Computed values

r²SCAN predicts that an extra Tl atom in amorphous InGaZnO4 (charge +1, mean over cells) (remark: a learned potential made the glass; charge or spin leaves the guest in some cells) has a Bader charge of Tl in the initial-state minimum before the hop of 1.06 e, a M_tot (initial state of migration) of 0 μ_B, a shortest interatomic distance to Tl in the initial state of migration of 2.28 angstrom and a host strain energy at the start of the migration path of 1.78 eV. r2SCAN (VASP) predicts that Tl_Si at the ESF on the (111) plane in Si (space group Fd-3m, No. 227) (q = -1) has a Q_Bader(Tl), site nearest the fault plane of -0.3 e, a closest thallium–silicon contact at the position nearest the plane of the fault of 2.522 angstrom, an off-center displacement of Tl at the site closest to the fault plane of 0.00 angstrom, a net atomic charge of Tl from Bader analysis, far from the fault of -0.3 e, a minimum Tl–Si distance far from the fault plane of 2.525 angstrom and an off-site shift Δr(Tl) at a site remote from the fault of 0.00 angstrom. r2SCAN (VASP) predicts that Tl on Al's site at the intrinsic stacking fault on (111) in AlP (space group F-43m) (charge 0) has a Q_Bader(Tl), site nearest the fault plane of 0.5 e, a closest thallium–phosphorus contact at the position nearest the plane of the fault of 2.554 angstrom, an off-center displacement of Tl at the site closest to the fault plane of 0.03 angstrom, a net atomic charge of Tl from Bader analysis, far from the fault of 0.5 e, a minimum Tl–P distance far from the fault plane of 2.556 angstrom and an off-site shift Δr(Tl) at a site remote from the fault of 0.00 angstrom. r2SCAN (VASP) gives Tl on In's site at the coherent twin boundary on (111) in InP (space group F-43m) (a rotation twin, charge 0) a Q_Bader(Tl), site nearest the fault plane of 0.5 e, a closest thallium–phosphorus contact at the position nearest the plane of the fault of 2.609 angstrom, an off-center displacement of Tl at the site closest to the fault plane of 0.00 angstrom, a net atomic charge of Tl from Bader analysis, far from the fault of 0.5 e, a minimum Tl–P distance far from the fault plane of 2.606 angstrom and an off-site shift Δr(Tl) at a site remote from the fault of 0.00 angstrom. r2SCAN (VASP) predicts that Tl_In at the (111) intrinsic stacking fault in InSb (space group F-43m, No. 216) (q = 0) has a Q_Bader(Tl), site nearest the fault plane of 0.2 e, a closest thallium–antimony contact at the position nearest the plane of the fault of 2.883 angstrom, an off-center displacement of Tl at the site closest to the fault plane of 0.01 angstrom, a net atomic charge of Tl from Bader analysis, far from the fault of 0.2 e, a minimum Tl–Sb distance far from the fault plane of 2.879 angstrom and an off-site shift Δr(Tl) at a site remote from the fault of 0.01 angstrom.